Calculated properties

DFT (PBEsol) gives Ga1 In1 Mg1 O4 in R3m (uniaxial strain ∥ [0001]: +0.5%) a length of lattice vector a of 3.340 Å, a unit-cell parameter c of 25.43 Å, a D_calc of 5.531 g/cm³, a mean nearest-neighbour (NN) spacing of 1.990 Å, a minimum first-shell coordination distance d_min of Ga of 1.930 Å and a longest Ga bond length in the first coordination shell of 1.962 Å.
DFT (PBE) predicts that ordered Sn0.5Ge0.5O2 in P2_1/c (+0.5% biaxial strain parallel to (001)) has a length of lattice vector a of 5.569 Å, a cell length b of 4.717 Å, a unit-cell parameter c of 5.546 Å, a D_calc of 6.310 g/cm³, a mean nearest-neighbour (NN) spacing of 1.937 Å and a minimum first-shell coordination distance d_min of Ge of 1.892 Å.
DFT (PBE) gives ordered Sn0.375Ge0.625 in Cm a length of lattice vector a of 16.00 Å, a cell length b of 4.302 Å, a unit-cell parameter c of 7.449 Å, a D_calc of 5.258 g/cm³, a mean nearest-neighbour (NN) spacing of 2.571 Å and a ∠(a, c) of the conventional cell of 117.6 deg.
DFT (PBE) gives O4 Ti1 V1 in I-4m2 (-3% biaxial strain parallel to (110)) a length of lattice vector a of 3.776 Å, a unit-cell parameter c of 9.289 Å, a D_calc of 4.090 g/cm³, a mean nearest-neighbour (NN) spacing of 1.921 Å, a minimum first-shell coordination distance d_min of Ti of 1.928 Å and a longest Ti bond length in the first coordination shell of 2.004 Å.
DFT (PBE) predicts that strontium hafnate in Imma (-3% biaxial strain parallel to (001)) has a length of lattice vector a of 5.671 Å, a cell length b of 7.963 Å, a unit-cell parameter c of 5.964 Å, a D_calc of 7.748 g/cm³, a mean nearest-neighbour (NN) spacing of 2.158 Å and a minimum first-shell coordination distance d_min of O of 2.057 Å. When unstrained SrHfO3 (orthorhombic perovskite, Pnma) is measured, the density is 7.6 g/cm³.
DFT (r2SCAN) gives ordered Si0.5Ge0.5 in P-6m2 (+0.8% biaxial strain parallel to (0001)) a length of lattice vector a of 3.938 Å, a unit-cell parameter c of 6.442 Å, a D_calc of 3.866 g/cm³, a mean nearest-neighbour (NN) spacing of 2.390 Å, a minimum first-shell coordination distance d_min of Ge of 2.411 Å and a longest Ge bond length in the first coordination shell of 2.470 Å.
DFT (PBE) predicts that N2 Nb3 in R-3m (+3% biaxial strain parallel to (0001)) has a length of lattice vector a of 3.208 Å, a unit-cell parameter c of 21.85 Å, a D_calc of 7.848 g/cm³, a mean nearest-neighbour (NN) spacing of 2.195 Å, a minimum first-shell coordination distance d_min of Nb of 2.182 Å and a longest Nb bond length in the first coordination shell of 2.245 Å.
DFT (PBEsol) gives Cu2 Ni1 Sn1 in Pm (uniaxial strain ∥ [100]: +0.5%) a length of lattice vector a of 4.697 Å, a cell length b of 4.264 Å, a unit-cell parameter c of 5.315 Å, a D_calc of 9.500 g/cm³, a mean nearest-neighbour (NN) spacing of 2.579 Å and a minimum first-shell coordination distance d_min of Cu of 2.541 Å.